1. CuCoAl2 (P4/mmm, No. 123): DFT (LDA) lowest optical phonon frequency at Γ (imaginary shown as negative) 168.4 cm⁻¹
2. titanium dioxide (TiO2) (P3_221, No. 154): DFT-PBEsol (remark: doubtful) harmonic average of the effective mass of holes over crystal directions 1.680 m_0; vs expt.: TiO2 (anatase, I41/amd): hole mass 0.8 m_e (298 K)
3. GeSb2SeTe3, two-dimensional crystal, -0.5% uniaxial strain along a shortest lattice vector: CHGNet 0.3.0 (machine-learned potential) strain energy per atom 0.022 meV per atom, σ2D (uniaxial, tensile positive) -0.066 N/m
4. NiPt2Fe (Cmmm, No. 65): DFT-PBEsol near-Fermi-level density of states (DOS, window half-width ≈ 0.4 eV) 1.175 states/eV per atom, maximum local spin moment 2.946 Bohr magnetons